{"compound": "Al3C", "space_group": "R-3m", "method": "r2SCAN", "shear modulus [GPa]": 72, "Young's modulus [GPa]": 180}
{"compound": "Y3InN", "space_group": "#221", "method": "the RPA on formation and cohesion (on r2SCAN's orbitals)", "remark": "from fcc In", "formation energy by the RPA [eV per atom]": -1.16}
{"compound": "Zr2Ni3Ga5(041) slab", "space_group": "#36", "system": "non-spin-polarized", "method": "r2SCAN", "surface energy [J/m²]": 1.69}
{"compound": "Li2Te", "space_group": "#194", "method": "r2SCAN", "density [g/cm³]": 3.73, "energy above competing phases [meV/atom]": 114, "cohesive energy [eV/atom]": 2.89, "measured": "Li2Te (Fm-3m): cohesive energy = 2.97 eV per atom (heats of formation); Li2Te (fluorite, Fm-3m): density = 3.39 g/cm³ (X-ray)"}